DFT results

PBEsol gives SbNO in I2_12_12_1, orthorhombic (under uniaxial strain of -1.5% in the [001] direction) an electron effective mass m* of 0.44 m_0.
PBEsol predicts that Ga2AlB2N5 in R3m, rhombohedral (P = 6 GPa) has an electron effective mass m* of 0.42 m_0.
As measured, unstrained Si (phase not stated) has an electron mass of 0.19 m_e (light electrons (smaller of two masses)). rMS-RPBEl gives silicon in C2/m, monoclinic (under biaxial strain of +1.2% in the (010) plane) (remark: doubtful: the k-points may have missed a band edge, or a crossing of bands) an electron effective mass m* of 0.32 m_0.
LDA predicts that ZrP2O6H2 in P-3m1, trigonal (under biaxial strain of -1.6% in the (0001) plane) (remark: doubtful) has an electron effective mass m* of 1.10 m_0.